PET-OMAD-S+D3(BJ) (machine-learned potential) gives SiTeO4 [Cmmm] (P = 20 GPa) an average volume per atom of 10.1 Å³/atom.
MACE-MPA-0 (machine-learned potential) predicts that FeTeSe [Pmn2_1] has a bulk modulus B of 80 GPa.
Stillinger-Weber (force field) predicts that Cd4HgSe2Te3 [Imm2] (under biaxial strain of -1% in the (100) plane) has a strain energy of 1.687 meV/atom and an average in-plane stress (tensile positive) of -0.861 GPa.
LDA predicts that Na2CoGaO4 [P-3m1] (P = 10 GPa) has a calculated band-gap energy of 1.09 eV.
PBE gives LuYAl2O6 [Pmma] (Pmma ordering, 33% unlike pairs) a density of 6.742 g/cc, a mean distance to the closest neighbouring atom of 1.959 angstrom, a lattice parameter a of 5.219 angstrom, a b-axis lattice constant of 7.483 angstrom and a c-axis lattice parameter of 5.220 angstrom.
PBEsol predicts that Cd3ZnSe2Te2 [P3m1] has a GH of 13.04 GPa, a Hill-averaged Young's modulus of 35.85 GPa, a C11 of 63.66 GPa, a C12 of 39.64 GPa, a C13 of 35.65 GPa and a C33 of 82.14 GPa.
PET-OMat-S (machine-learned potential) predicts that Ni6Li6Zn2SnGe [Fmm2] has a bulk modulus B of 83 GPa.
AM05 predicts that Sn2Ge3SiN8 [Pm] (remark: doubtful: it includes the strain energy of another functional's geometry) has a formation energy per atom of -0.06 eV per atom.